PBEsol (partly with r²SCAN force constants) + T-matrix and Boltzmann transport run on beta-Si₃N₄, niobium dopant on a silicon site (NbSi), +1 charge state, 1 × 10²⁰ defects per cm³, excluding scattering by free carriers, isotropic average (remark: the same calculation in r2SCAN missed its lab check on dopants that give free carriers; the defect's scattering is probably a little low; may not be converged in the phonon mesh; this method makes the pure crystal's conductivity far too high) finished: increase in inverse thermal conductivity at room temperature = 9.5 m K/kW